{"compound": "the aqueous cleavage of the B-O bond of B(OH)F-OSi(OH)3 (a cluster model of borosilicate glass) by OH⁻ with N(CH3)4⁺", "system": "3 further explicit waters, etchant at 1 mol/L, its parts already together, associative path", "method": "ωB97M-V/SMD//B3LYP-D4", "remark": "this method missed its lab check", "Gibbs free energy of association of the separated reactants into the reactant complex at 25 °C [kJ mol⁻¹]": -34.8, "Gibbs energy of activation for TS1 measured from the separated reactants (B-O formation and H transfer, 25 °C) [kJ mol⁻¹]": -11.9, "Gibbs free energy of the intermediate (adduct) relative to the separated reactants at 25 °C [kJ mol⁻¹]": -72.8, "Gibbs energy of the B–O cleavage transition state (TS2) at 25 °C measured from the reactants at infinite separation [kJ mol⁻¹]": -16.2, "relative free energy of the product complex (PC) at 25 °C, with the sum of the isolated reactants set to zero [kJ mol⁻¹]": -40.1}
{"compound": "aqueous oxidation of the Ge-Si bond of GeH2-Si on an edge of a ten-atom cage cut from silicon and capped with H, as on a (100) face, with Si elsewhere (a cluster model of SiGe) by peracetic acid", "system": "microsolvated by 3 additional H2O, c(etchant) = 1 mol/L, oxidation in multiple steps", "method": "PBE0-D3(BJ)/SMD//B3LYP-D4", "remark": "this method missed its lab check", "Gibbs free energy of association of the separated reactants into the reactant complex at 25 °C [kJ mol⁻¹]": 21.8, "G_rel of the 1st TS (forming Si–O bond, 25 °C, zero at separated reactants) [kJ mol⁻¹]": 98.2, "ΔG (separated reactants → intermediate, bond uncleaved, T = 25 °C) [kJ mol⁻¹]": 95.7, "Gibbs energy of the second transition state relative to the separated reactants (Ge-O forms, Ge-Si breaks, O-O breaks and H transfer, 25 °C) [kJ/mol]": 104.7, "relative free energy of the product complex (PC) at 25 °C, with the sum of the isolated reactants set to zero [kJ mol⁻¹]": -359.2}
{"compound": "SiF3–OSiH3 + H3O⁺(aq) (Si–O acid hydrolysis, SiO2 cluster model)", "system": "6 additional explicit water molecules, 1 M etchant, associative mechanism", "method": "ωB97M-V/C-PCM//B3LYP-D4", "remark": "this method missed its lab check; probably too high, as the hydronium must stay beside the bond", "Gibbs free energy of association of the separated reactants into the reactant complex at 25 °C [kJ mol⁻¹]": 33.5, "G_rel of the 1st TS (forming Si–O bond, 25 °C, zero at separated reactants) [kJ mol⁻¹]": 46.9, "G_rel of the 1st intermediate (adduct, T = 25 °C, referenced to separated reactants) [kJ mol⁻¹]": 44.9, "ΔG(IM2) relative to isolated reactants (adduct, T = 25 °C) [kJ mol⁻¹]": 41.6, "Gibbs free energy of TS3 (H transfer) relative to the separated reactants at 25 °C [kJ mol⁻¹]": 51.7, "Gibbs energy ΔG at 25 °C of the third intermediate (an adduct) referenced to infinitely separated reactants [kJ mol⁻¹]": 50.6}
{"compound": "the aqueous cleavage of the Si-Si bond of SiH2-SiH2 in the ring SiH2(SiH2)5 (a cluster model of amorphous silicon) by HF", "system": "3 further explicit waters, etchant at 1 mol/L, associative path", "method": "ωB97M-V/SMD//B3LYP-D4", "remark": "this method missed its lab check", "Gibbs free energy of association of the separated reactants into the reactant complex at 25 °C [kJ mol⁻¹]": 27.3, "Gibbs free energy of the intermediate (adduct) relative to the separated reactants at 25 °C [kJ mol⁻¹]": 81.4, "free energy of the second transition state (Si–Si bond breaking with hydrogen transfer) with respect to the isolated reactants at 25 °C [kJ mol⁻¹]": 99.9, "relative free energy of the product complex (PC) at 25 °C, with the sum of the isolated reactants set to zero [kJ mol⁻¹]": -46.6}